Simulation summary

layer of atomic F on the Si/Ti-terminated C54-TiSi2(131) surface, axes a < b < c, 5.4 F atoms/nm² | rev-vdW-DF2 (remark: this method missed its lab check on pure metals) | ⟨E_ads⟩ per F, reference HF(g) − ½ H2(g), negative if exothermic: -1.55 eV
layer of atomic F on the Ru/Si-terminated CsCl-type RuSi(110) surface, F areal density 5.5 atoms nm⁻² | rev-vdW-DF2 (remark: this method missed its lab check on pure metals; metastable, as a structure with another adatom moved lies lower) | ⟨E_ads⟩ per F, reference HF(g) − ½ H2(g), negative if exothermic: -0.78 eV
a layer of atomic F on the Rh(111) surface, 5.3 F atoms/nm² | rev-vdW-DF2 (remark: this method missed its lab check on pure metals) | ⟨E_ads⟩ per F, reference HF(g) − ½ H2(g), negative if exothermic: 0.08 eV